First-principles data

r²SCAN run on amorphous indium gallium zinc oxide with an atomic ratio of In:Ga:Zn = 1:2:1, O atom (neighbours Ga at 1.84 Å (which has 3 O), Zn at 1.88 Å (4 O), In at 2.04 Å (6 O); 3.01 Å from the defect) at an O vacancy holding one H (charge 0; as H on metal; the missing O was bonded to 2 Ga and 1 Zn; nearest metals Zn at 1.7 Å, Ga at 1.9 Å, Ga at 1.9 Å, Ga at 3.1 Å and Zn at 3.3 Å) (remark: not checked against measurements; a learned potential made the glass; it may ionize in a larger cell; this form is never the stable one in HSE06) finished: ¹⁷O isotropic hyperfine coupling constant = -84.0 MHz, ¹⁷O hyperfine tensor eigenvalue closest to zero = -75.0 MHz, ¹⁷O hyperfine coupling Ayy (intermediate-magnitude principal value) = -76.0 MHz, principal value of A(¹⁷O) with the largest magnitude = -100 MHz
HSE06 ΔSCF run on SiO2 on polar GaN surfaces, added Si atom (bonded to 3 N at 1.77 to 1.81 Å; 0.8 Å into the GaN from the interface at the Ga face (0001) of GaN) at a Ga dangling bond (backed by three N) with Si in place of the Ga (charge +1; spin moment 1 μB; 0.8 Å into the GaN from the interface at the Ga face (0001) of GaN) in a stack (remark: atoms' shifts narrowly missed their lab check; one small model of the interface; the mean of any spin-split line; the frozen core made Si's shifts 12% too large in test molecules; includes this model's interface dipole) finished: Si 2p XPS peak shift toward higher binding energy from the average position inside the amorphous SiO2 before the defect is introduced = -0.63 eV
LDA run on polar o-ZrO2 with 6.25% of the cations replaced by Tm and 1.56% of the O sites left vacant as compensation, zero pressure, single Zr30Tm2O63 SQS realization, uniform (no nucleation or domain walls) switching via Pbcm with through-plane O displacement past the cations (remark: not checked against measurements) finished: ferroelectric switching barrier = 135.3 meV per formula unit, energy of the switched state relative to the initial state, with the dopant sites unchanged = 1.9 meV per formula unit, half the switched polarization along c = 66.6 μC/cm²
HSE run on tetragonal rutile tin(IV) oxide, N-for-O substitution adjacent to a N-for-O substitution, charge +1, spin 1/2, about C1 symmetry, nucleus: N with 1 N at 1.42 Å and 2 Sn at 2.09 to 2.13 Å, part of the defect and with the most spin (remark: this charge is never the stable one) finished: ¹⁴N A-tensor eigenvalue of smallest magnitude = 0.98 MHz, ¹⁴N HFC principal value Aii (second largest in magnitude) = -1.36 MHz, ¹⁴N hyperfine A-tensor eigenvalue with the largest absolute value = 102 MHz, part of the ¹⁴N hyperfine constant a_iso due to core-electron spin polarization = -34.8 MHz
LAK on r²SCAN geometries run on glassy In2O3, O atom (bonded to 4 In at 2.10 to 2.20 Å), pristine, quenched model 6 (remark: such values missed their lab check; a learned potential made the glass) finished: NQCC C_Q for ¹⁷O = -1.45 MHz
r²SCAN + transition-state theory run on F interstitial in 4:2:3 (In:Ga:Zn) amorphous In-Ga-Zn oxide, average over sites (remark: a learned potential made the glass; not checked against measurements; a lower hop is often missed; one hop doesn't show how mobile it is) finished: log₁₀(k/s⁻¹) for the lowest-barrier F hop to another site, q = -1, 100 °C = -3.5, log₁₀(k/s⁻¹) for the lowest-barrier F hop to another site, q = -1, 250 °C = 1.2, log₁₀(k/s⁻¹) for the lowest-barrier F hop to another site, q = -1, 400 °C = 3.9
LDA on r²SCAN+rVV10 geometries run on ferroelectric Pca2_1 Hf0.5Zr0.5O2(111) film sandwiched between Ru(0001) electrodes under short-circuit conditions, 6 cation planes thick, ordered alloy, hcp Ru strained to fit the film, abrupt single-domain model, polarization counted from cubic fluorite, with In in place of all the outermost cations and 1/2 O removed for each outermost cation at its top interface (remark: not checked against measurements; such voltages were far off in lab checks, mostly with the wrong sign) finished: (φn^top − φn^bottom)/e at zero displacement field = 0.76 V
rev-vdW-DF2 run on uncovered (111) face of iridium, band of the bend of IrH bonded to 9 Ir (the lower in wavenumber of 2 such; 3 modes per cell) at the reacting site after the step H2 → H* + H* (H2 dissociates at a bond to H), cell area 1.0 nm² (remark: not checked against measurements; the product may have lower forms) finished: integrated IR absorption intensity per cell, polarised along the surface normal = 0.0 km/mol
DD-PBE0 on HSE06 geometries run on monoclinic ZrO2 (P21/c), Hf on Zr's site next to Nb on Zr's site, charge -1, spin 1, about C1 symmetry, nucleus: O with 2 Zr at 2.01 to 2.09 Å and 1 Nb at 2.14 Å, 2.14 Å from the atom with the most spin finished: a_iso(¹⁷O) = 3.15 MHz, uniaxial hyperfine constant b of the oxygen-17 nucleus (A∥ = a + 2b) = -1.33 MHz, CQ(¹⁷O) = -1.39 MHz, Voronoi atomic spin population ρ = 0.070 electrons
r²SCAN ΔSCF on HSE06 geometries run on coherently strained Si0.5Ge0.5 on (001) silicon, Ge atom (bonded to 3 Si at 2.39 to 2.59 Å and 1 Ge at 2.51 Å; 2.1 Å from the defect's centre; 2.1 Å into the Si0.5Ge0.5 from the interface) at a Ge vacancy (charge -2; 0.7 Å into the Si0.5Ge0.5 from the interface) in a stack (remark: atoms' shifts narrowly missed their lab check; one small model of the interface) finished: defect-induced shift in the Ge 2p binding energy of the same atom = -0.78 eV
r²SCAN-D4/SMD//B3LYP-D4 run on aqueous cleavage of the Si-C bond of SiH-CH2 at a corner of the cage Si4(CH2)6, whose other corners bear H (a cluster model of SiC) by water, associative route in pure H₂O, 3 explicit waters in addition to the reactants (remark: this method missed its lab check; the change with temperature is unreliable) finished: decadic logarithm of the Eyring–Polanyi rate per bond in s⁻¹ at 80 °C in neat water = -19.2, decadic logarithm of the Eyring–Polanyi rate per bond in s⁻¹ at 160 °C in neat water = -14.7
r²SCAN-D4//ωB97X-D3(BJ) run on gaseous Mn2(CO)10, name: dimanganese decacarbonyl (remark: the double hybrid and the other functionals disagree) finished: adiabatic ionization energy (AIE) = 8.16 eV
CCSD(T) with measured sublimation enthalpies run on the reaction 3 AlH3(N(CH3)3)(g) + WF6(g) → W(s) + 3 AlHF2(g) + 3 N(CH3)3(g) + 3 H2(g) finished: reaction enthalpy at 298 K = -4.86 eV
HSE06//r²SCAN+rVV10 run on F-substituted hydroxylated MgO(111) (13.1 bridging OH/nm² before substitution, 9.8 OH/nm² replaced), reaction OH(surface) + 1/2 F2(g) → F(surface) + 1/2 O2(g) + 1/2 H2(g), 0.92 nm² surface cell (remark: not checked against measurements) finished: average ΔE of reaction over the coverage range from zero to the present coverage = -1.08 eV
r²SCAN run on polar o-HfO2 with 12.5% of the cations replaced by La and 3.12% of the O sites left vacant as compensation, (001) film, in-plane biaxial strain +2%, a single quasi-random Hf28La4O62 configuration, best (lowest) unconstrained path found for reversing P in 32 f.u. (remark: not checked against measurements; the polar phase is strongly distorted) finished: ferroelectric switching barrier = 89.7 meV per formula unit
r²SCAN+rVV10 with HSE06 band edges run on BiSbTe3 (P2/m, #10), vanadium-for-Sb substitution, ordered alloy, at the chemical-potential limit that minimizes the defect formation energy, μ_V = -1.22 eV and μ_Sb = 0 eV referenced to the elements (remark: an unsure finite-size correction; the defect may not keep this charge in a larger cell; not checked against measurements) finished: E_form at the VBM (q = +1) = 0.93 eV